detailed balance with unit sticking on r2SCAN+rVV10//rev-vdW-DF2 gives the Al(acac)(CH3)2/Ru(10-15) adsorption complex (acac: acetylacetonate) (remark: the same calculation in rev-vdW-DF2 missed its lab check on binding energies; some starts fell apart, so it may be short-lived) a log10 of the desorption rate constant in s⁻¹ (200 °C) of -17.1, a log10 of the desorption rate constant in s⁻¹ (300 °C) of -10.6 and a log10 of the desorption rate constant in s⁻¹ (400 °C) of -6.0.
HSE06 on r2SCAN geometries predicts that an O atom (bonded to 2 In and 1 Ga; 3.17 Å from the defect) at an O vacancy (charge 0; the missing O was bonded to 3 In and 1 Ga; nearest metals Ga at 1.8 Å, In at 1.8 Å, In at 2.2 Å, In at 2.5 Å and Ga at 3.3 Å) in amorphous In-Ga mixed oxide with a molar In-to-Ga ratio of 1:1 (remark: such values missed their lab check; a learned potential made the glass) has a quadrupole coupling C_Q of ¹⁷O of 5.68 MHz.
PBEsol on rescaled r2SCAN geometries gives a free-standing (111) slab, 1.12 nm thick, of ruthenium aluminide (Pm-3m, cubic) (conduction along [10-1] at 300 K, 13 layers of atoms, each face ending in aluminum) (remark: not checked against measurements) a ballistic conductance per width of 10.8 G₀/nm, a ballistic conductance per cross-sectional area of 0.752 ×10¹⁵ S/m², a ratio to the bulk's ballistic conductance per area of 0.549 and a ratio to the bulk's conductivity (at the same constant relaxation time) of 0.229.
DFT-r2SCAN gives the polar Pca2₁ phase of HfO2 with 6.25 cat.% Ca and compensating vacancies on 3.12% of O sites ((111) film, -2% biaxial strain, Hf30Ca2O62 SQS cell, single domain, axis 1 = long axis, axis 3 ∥ P (fluorite reference)) (remark: not checked against measurements) an elastic constant C11 of 398 GPa, an elastic constant C22 of 389 GPa, an elastic constant C33 of 392 GPa, an elastic constant C23 of 134 GPa, an elastic constant C13 of 132 GPa and an elastic constant C12 of 164 GPa.
rev-vdW-DF2//r2SCAN+rVV10 gives the reaction HfCp(NMe2)3 → Hf(C5H5)(NMe2)2* + NMe2* (HfCp(NMe2)3 = (cyclopentadienyl)tris(dimethylamido)hafnium) at a full inhibitor layer of methanethiol (bound by MeSH → CH3S* + ½ H2; 8.1 per nm²), less one molecule per cell, on clean W(110) surface (1.48 nm² supercell) (remark: not checked against measurements; from a constrained structure, not a true saddle; the reference layer relaxed to a lower form) a transition-state energy (relative to the separated reactants) of 4.44 eV and a shift of the transition-state energy by the inhibitor (inhibited less uninhibited surface, each at its best site) of 6.82 eV.
HSE06-D3(BJ)//r2SCAN+rVV10 predicts that the reaction O-Ta(NMe2)4* + H → O-Ta(NMe2)3* + HNMe2 (ligand's removal by a hydrogen atom; following O-H* + Ta(NMe2)5 → O-Ta(NMe2)4* + HNMe2; the grafted Ta is bonded to one O of the surface) on low-cristobalite SiO2(101) with 4.9 single silanol groups per square nanometre (1.63 nm² surface cell) (remark: not checked against measurements) has a reaction energy (from the separated reactants to the separated products, at the best site found) of -1.12 eV.
DFT-HSE06 predicts that a B interstitial (B_i) in silicon-I has a distance from the B atom to its nearest neighbour, Si (charge -1) of 1.94 Å.
RPBE on r2SCAN+rVV10 geometries gives one Cr atom on free-standing graphene with a single C vacancy whose 3 rim atoms are replaced by N (remark: the same calculation in r2SCAN+rVV10 missed its lab check) a binding energy (at its deepest site, against the free atom, positive if bound) of 3.16 eV and an energy relative to an adatom on the pristine sheet (at its deepest site) of -3.21 eV.
B2GP-PLYP-D3(BJ)//ωB97X-D3(BJ) predicts that the gas-phase DEA reaction GeH2(CF3) + e⁻ → GeH(CF3) + H⁻ (remark: not checked against measurements) has a thermochemical threshold energy at 0 K of 1.76 eV.
r2SCAN+rVV10//rev-vdW-DF2 gives CH2C(CH)O* → CH2CO* + CH* on Ni(111) (remark: the same calculation in rev-vdW-DF2 missed its lab check) an activation barrier from the adsorbed reactant of 0.60 eV.
r2SCAN ΔSCF gives a Ga atom (neighbours O at 1.76, 1.86, 1.90 and 2.13 Å; nearest metal Zn at 2.76 Å; 2.57 Å from the defect) at an O vacancy (charge +2; the missing O was bonded to 1 In and 2 Ga; nearest metals In at 2.1 Å, Ga at 2.6 Å, Ga at 2.6 Å, In at 3.3 Å and Zn at 3.4 Å) in a-InGaZnO4 at a low density of 5.53 g/cm³ (remark: not checked against measurements; a learned potential made the glass; without the cell's charged background, about 0.2 eV higher per unit of positive charge) a core-level Ga 2p binding-energy shift (relative to its element's mean in the defect-free film) of 0.83 eV.
ωB97X-D3(BJ) predicts that the gas-phase reaction HfCpCl3 + Si(OH)(OSiH3)3 → HfCp(OH)Cl2 + SiCl(OSiH3)3 (second reactant: a molecular model of a lone silanol; surface modeled: silica) has a Hf-Cl distance (reacting bond in the first reactant) of 2.35 Å, a Hf-Cl Mayer bond order (reacting bond in the first reactant) of 1.10, a Hirshfeld charge on the Hf in the first reactant of 0.56 e, a Si-O distance (reacting bond in the second reactant) of 1.63 Å, a Si-O Mayer bond order (reacting bond in the second reactant) of 1.34 and a Hirshfeld charge on the Si at the reaction site in the second reactant of 0.61 e.
r2SCAN+rVV10 predicts that Sn6 cluster adsorbed on clean alpha-Al2O3(0001) (most stable of the structures adsorbed flat) (remark: the flat form isn't level) has a shortest Sn-Sn distance within the cluster of 2.89 Å, a shortest distance to a surface O atom of 2.23 Å, a net Bader charge on the cluster of 0.63 e, a net Hirshfeld spin moment on the cluster of 0.0 μB and an adhesion energy against the free cluster frozen in this shape (positive if bound) of 5.03 eV.
RPBE//rev-vdW-DF2 gives SiCl3F(ads) → SiCl3(ads) + F(ads) on Si-terminated Mo5Si3(110) (remark: not checked against measurements) a reaction energy (each species adsorbed separately) of -0.18 eV.
r2SCAN-D4//PBE0-D3(BJ) predicts that the gas-phase reaction AlBr3 → AlBr2 + Br (remark: not checked against measurements) has a bond dissociation enthalpy at 298 K of 399.0 kJ/mol.
PBEsol ΔSCF on r2SCAN+rVV10 geometries predicts that a C atom (in C2H6Al; bonded to 3 H and Al, and to Mo of the surface) of reacted AlMe2Cl (split into C2H6Al (on Mo) and Cl (on Mo)) on clean Mo(110) surface (θ = 0.89 nm⁻²) (remark: not checked against measurements; other products may be lower) has a core-level C 1s binding-energy shift (relative to C bonded to 3 H and Al in gaseous AlMe2Cl, after adding the adsorbate-free surface's work function) of -1.77 eV.